Mg substituting for Li in LiO8 [P-1] (1 in 4) was studied in rVV10 (remark: doubtful: a missing or small moment may come from starting with too little spin, or none), where its N(E) within ~0.4 eV of E_F equals 0.348 states/eV per atom.

A neutral native Zn interstitial (Zn_i) in rhombohedral ZnCo2Y [R3m] (32-atom supercell) was studied in PBEsol, where its N(E) within ~0.4 eV of E_F equals 0.966 states/eV per atom, its near-E_F spin polarization equals -25.86 %, its net magnetic moment of the simulation cell (spin only) equals 15.36 Bohr magnetons and its maximum local spin moment equals 1.294 Bohr magnetons.